Simulation summary

Task: estimate the DFT-PBEsol result for Cr2GaC in R3m (remark: without LO-TO splitting).
Answer: top zone-centre optical mode 693 cm^-1

Task: estimate the DFT-PBEsol result for MoPt4 in I4/m (remark: without LO-TO splitting).
Answer: top zone-centre optical mode 177 cm^-1

Q: What does DFT-PBEsol give for Ca4Mg3 in R-3 (remark: without LO-TO splitting)?
A: The top zone-centre optical mode is 206 cm^-1.

Q: What does PET-MAD-S 1.6 (machine-learned potential) give for YSc5P6 in C2/m (remark: without LO-TO splitting)?
A: The top zone-centre optical mode is 336 cm^-1.

Q: What does SevenNet-0 (machine-learned potential) give for CoPt3Ni3 in Imm2 (remark: without LO-TO splitting)?
A: The top zone-centre optical mode is 233 cm^-1.

Q: What does DFT-PBEsol give for CaNi2Ga2 in P4/nmm (remark: without LO-TO splitting)?
A: The top zone-centre optical mode is 248 cm^-1.

Task: estimate the DFT-PBEsol result for MoCoSi in F-43m (remark: without LO-TO splitting).
Answer: top zone-centre optical mode 332 cm^-1

Task: estimate the DFT-PBEsol result for Ta5W4Pt in P4/mmm (remark: without LO-TO splitting).
Answer: top zone-centre optical mode 196 cm^-1